NH2NH adsorbed on Rh(211) precovered with 9.4 NH per nm², 1.07 nm² cell
functional: rev-vdW-DF2
shortest bond from adsorbate N to surface Rh: 2.04 Å
longest N-H bond length within the adsorbate: 1.03 Å
N-N bond length within the adsorbate: 1.43 Å